Simulation summary

Ti₆Sn₂ON (C2/m); r²SCAN; free-carrier plasma frequency: 2.61 eV; rms band velocity at the Fermi level: 2.40 ×10⁵ m/s; product of resistivity and mean free path: 19.1 ×10⁻¹⁶ Ω m²; minimum plasma energy ħω_p: 2.27 eV; plasma frequency along the direction where it is highest: 2.87 eV; ρλ product along the best axis: 16.7 ×10⁻¹⁶ Ω m²
BaLaPt₈B₂ (P6/mmm); r²SCAN; free-carrier plasma frequency: 3.72 eV; rms band velocity at the Fermi level: 6.10 ×10⁵ m/s; product of resistivity and mean free path: 23.5 ×10⁻¹⁶ Ω m²; minimum plasma energy ħω_p: 2.56 eV; plasma frequency along the direction where it is highest: 5.33 eV; ρλ product along the best axis: 12.2 ×10⁻¹⁶ Ω m²
GdB₆ (Pm3̄m); r²SCAN; free-carrier plasma frequency: 4.92 eV; rms band velocity at the Fermi level: 7.80 ×10⁵ m/s; product of resistivity and mean free path: 16.4 ×10⁻¹⁶ Ω m²
Mn₃FeTe₆ (R3); r²SCAN; free-carrier plasma frequency: 2.26 eV; rms band velocity at the Fermi level: 3.67 ×10⁵ m/s; product of resistivity and mean free path: 38.6 ×10⁻¹⁶ Ω m²; minimum plasma energy ħω_p: 1.93 eV; plasma frequency along the direction where it is highest: 2.81 eV; ρλ product along the best axis: 26.8 ×10⁻¹⁶ Ω m²
Ca₂Pt₄AuGe₃ (P4̄m2); r²SCAN; free-carrier plasma frequency: 4.49 eV; rms band velocity at the Fermi level: 5.44 ×10⁵ m/s; product of resistivity and mean free path: 13.9 ×10⁻¹⁶ Ω m²; minimum plasma energy ħω_p: 3.48 eV; plasma frequency along the direction where it is highest: 4.91 eV; ρλ product along the best axis: 11.0 ×10⁻¹⁶ Ω m²
La₂NiPtSi₄ (Amm2); r²SCAN; free-carrier plasma frequency: 3.42 eV; rms band velocity at the Fermi level: 4.04 ×10⁵ m/s; product of resistivity and mean free path: 18.8 ×10⁻¹⁶ Ω m²; minimum plasma energy ħω_p: 3.27 eV; plasma frequency along the direction where it is highest: 3.52 eV; ρλ product along the best axis: 16.6 ×10⁻¹⁶ Ω m²
La₂Ni₄CuGa₃ (P4̄m2); r²SCAN; free-carrier plasma frequency: 4.25 eV; rms band velocity at the Fermi level: 4.21 ×10⁵ m/s; product of resistivity and mean free path: 11.8 ×10⁻¹⁶ Ω m²; minimum plasma energy ħω_p: 3.03 eV; plasma frequency along the direction where it is highest: 4.75 eV; ρλ product along the best axis: 9.36 ×10⁻¹⁶ Ω m²
Ti₃VRu₄ (Pmmm); r²SCAN; free-carrier plasma frequency: 3.43 eV; rms band velocity at the Fermi level: 4.31 ×10⁵ m/s; product of resistivity and mean free path: 22.8 ×10⁻¹⁶ Ω m²; minimum plasma energy ħω_p: 3.17 eV; plasma frequency along the direction where it is highest: 3.87 eV; ρλ product along the best axis: 15.8 ×10⁻¹⁶ Ω m²